Simulation summary

At the HSE06@PBE level, a 2D sheet of InS shows a conduction band minimum below the vacuum level of 4.17 eV.
At the DFT-PBE level, Si substituting for Al in InAlP2 [P3m1] (1 in 9) (remark: doubtful) shows a net spin magnetic moment per cell of 0.266 Bohr magnetons and a largest local spin magnetic moment μ_spin of 0.018 Bohr magnetons.
According to DFT-PBEsol, the (10-10) facet of MgAg [R-3m, rhombohedral] (6.1 Å thick film) has an average nearest-neighbor distance ⟨dNN⟩ of 2.790 angstrom, an extent of the slab's atomic coordinates along the surface normal of 5.231 angstrom and a shortest interatomic distance of 2.757 angstrom.
At the DFT-PBE level, the (11-20) facet of WP [P-6m2, hexagonal] (8.0 Å thick film) (remark: doubtful: it includes the strain energy of another functional's geometry) shows a specific surface energy of 2.47 J m-2.